Computed values

When the reaction O-[C3H9Si]* + HfCp(NMe2)3 → O-Hf(C5H5)(NMe2)2* + [C3H9Si]NMe2 (HfCp(NMe2)3 = (cyclopentadienyl)tris(dimethylamido)hafnium) at a full inhibitor layer of (dimethylamino)trimethylsilane (bound by SiMe3(NMe2) + H* → SiC3H9* + C2H7N; 2.8 per nm²) on amorphous SiO₂ with 4.1 OH/nm² (in-plane cell area 1.45 nm²) is calculated with r²SCAN+rVV10 (remark: an unconfirmed saddle; one patch of a glass that a learned potential made; the slab has a lower form), the qB(reacting O, TS) from Bader charge analysis is -1.67 e, the qB(reacting Si, TS) from Bader charge analysis is 2.98 e, the qB(reacting Hf, TS) from Bader charge analysis is 2.37 e and the qB(reacting N, TS) from Bader charge analysis is -1.23 e.
We ran r²SCAN+rVV10 on the reaction H* + H* → H2(g) (recombinative desorption) at the two atoms of the upper terrace's last dimer (Ge-H and Ge-H) on (001)-oriented silicon with an otherwise bare 2×1 surface and rebonded SB step edges (in-plane supercell area 4.73 nm²) (remark: not checked against measurements; a structure isn't fully relaxed; the steps were kept buckled, though a level form with spins is lower in some methods) and found that its overall reaction energy, products separated is 1.27 eV, its reaction energy with products still adsorbed is 1.22 eV and its ΔE_des of the gaseous product is 0.05 eV.
We ran r²SCAN on HSE06 geometries on an arsenic-on-nitrogen substitution (As_N) in wurtzite aluminium nitride [P6₃mc] (charge +1, spin 1/2, about C3v symmetry, nucleus: N with 4 Al at 1.88 to 1.91 Å, 3.19 Å from the atom with the most spin, mean of 3 alike) (remark: in a test radical the isotropic part was over 25% off the all-electron value) and found that its isotropic hyperfine parameter A_iso of ¹⁴N is 5.99 MHz and its ¹⁴N anisotropic hyperfine constant b (A∥ = a + 2b) is 2.51 MHz.
When gaseous ZnCl(PMe3) (name: chloro(trimethylphosphine)zinc) is calculated with ωB97M-V//ωB97X-D3(BJ) (remark: not checked against measurements), the AEA (anion consists of loosely bound fragments) is 1.70 eV.
When an O atom (bonded to 2 In and 1 Ga; 3.77 Å from the defect) at an O vacancy (charge 0; the missing O was bonded to 1 In and 2 Ga; nearest metals Ga at 1.6 Å, In at 2.2 Å, Ga at 3.1 Å, Ga at 3.7 Å and In at 3.8 Å) in amorphous indium gallium oxide with an atomic In:Ga ratio of 1:1 is calculated with HSE06 on r²SCAN geometries (remark: such values missed their lab check; a learned potential made the glass), the ¹⁷O NMR quadrupolar coupling parameter C_Q is 5.06 MHz.
We ran PBE0-D3(BJ)/SMD//B3LYP-D4 on the aqueous-phase reaction between HCl and Si(OH)₂(SiH₃)₂ forming SiCl(OH)₂(SiH₃) and SiH₄ (1 M undissociated species in pure water, implicit solvent only) (remark: checked against only a few measurements) and found that its ΔG_rxn at 25 °C is -107.9 kJ/mol.
When N on O's site in amorphous In-Ga oxide (In:Ga = 1:5) (at an O site originally bonded to Ga at 1.84 Å, Ga at 1.84 Å, Ga at 1.92 Å) is calculated with DD-PBE0 (remark: a learned potential made the glass; not checked against measurements, and a related check on crystals missed; one site in one model; includes a lasting rearrangement of the glass), the Ec − ε(+/-) is 1.57 eV and the ε(+/-) − Ev is 2.85 eV.
When an O atom (bonded to 2 In and 1 Ga; to 3 In and 1 Ga without the defect; 3.41 Å from the defect) at interstitial H (charge -1; as a hydroxyl; nearest metals Zn at 2.4 Å, In at 2.6 Å, In at 2.6 Å, In at 3.0 Å and In at 3.0 Å) in a-In–Ga–Zn–O with cation ratio In:Ga:Zn = 4:2:3 is calculated with DFT-r2SCAN (remark: not checked against measurements; a learned potential made the glass; it may ionize in a larger cell; metals trap two of the electrons, and in HSE06 such forms are almost never as stable as charge +1; includes a lasting rearrangement of the glass; without the cell's charged background, about 0.2 eV higher per unit of positive charge; with the core hole its sign may differ), the ΔEB(O 1s, initial state) with respect to the pristine-film O average is 0.18 eV and the initial-state O 1s core-level shift (CLS) from the same atom's binding energy in the pristine structure is 0.21 eV.
When the gas-phase reaction MgCp(NHMe) → MgCp + NHMe is calculated with ωB97M(2)//PBE0-D3(BJ) (remark: not checked against measurements), the bond dissociation enthalpy, ΔH_298 is 300.8 kJ/mol.
When an O atom (bonded to 1 Ga and 3 Zn; 3.47 Å from the defect) at interstitial H (charge +1; as a hydroxyl; nearest metals Zn at 2.3 Å, Zn at 2.4 Å, Zn at 2.4 Å, Zn at 2.6 Å and Zn at 2.7 Å) in amorphous In-Ga-Zn oxide (In:Ga:Zn = 1:1:4) is calculated with HSE06 on r²SCAN geometries (remark: such values missed their lab check; a learned potential made the glass; includes a lasting rearrangement of the glass; the sign means little, as η is near 1), the ¹⁷O NMR quadrupolar coupling parameter C_Q is 2.07 MHz.
When an O vacancy occupied by a single H atom in amorphous In-Ga-Zn-O (In:Ga:Zn = 1:4:1) (charge: +1, H–Ga bonds: 1.55 Å and 2.16 Å, nearest O to H: 2.58 Å) is calculated with DFT-r2SCAN (remark: a learned potential made the glass; this method's wavenumbers just missed their lab check), the highest-frequency H vibrational mode (harmonic) is 1920 cm-1 and the QTAIM charge of H is -0.42 e.
When the reaction Al* + WCl6(g) → [1 W in Al's place, with 3 Cl adsorbed]* + AlCl3(g) at a top Al atom (originally bonded to 3 O) on bare a-Al₂O₃ slab (1.11 nm² slab cell) is calculated with rev-vdW-DF2//r²SCAN+rVV10 (remark: not checked against measurements; one patch of a glass that a learned potential made), the energy change of the conversion reaction is -2.35 eV.
We ran optB88-vdW//rev-vdW-DF2 on C14 TiZn₂ [P6₃/mmc] (remark: not checked against measurements) and found that its harmonic formation free energy at 200 °C is -0.158 eV/atom, its harmonic formation free energy at 300 °C is -0.152 eV/atom and its harmonic formation free energy at 400 °C is -0.146 eV/atom.
When one Ag atom on free-standing graphene with a six-atom hole (one ring) is calculated with HSE06+rVV10 on r²SCAN+rVV10 geometries (remark: the same calculation in r2SCAN+rVV10 missed its lab check), the binding strength at the deepest site, measured from the isolated atom (positive if bound) is 4.26 eV and the most favorable site energy, adatom on the perfect sheet as reference is -4.08 eV.
When interstitial C at the (101) twin boundary in C54 TiSi₂ (A = 0.80 nm² per solute, unit cell set with c > b > a) is calculated with RPBE (remark: not checked against measurements), the E_seg at the most stable site, relative to a bulk TiSi₂ interstitial site (negative = bound) is -1.00 eV.
We ran RPBE on rescaled r²SCAN geometries on H trapped at a vacancy of Ta in Ta₂AlC [P6₃/mmc] (remark: not checked against measurements) and found that its log₁₀ cv for 50% H trapping at 100 °C (cv in vacancies per host atom) is -5.0, its log₁₀ cv for 50% H trapping at 400 °C (cv in vacancies per host atom) is -3.0 and its log₁₀ cv for 50% H trapping at 800 °C (cv in vacancies per host atom) is -2.0.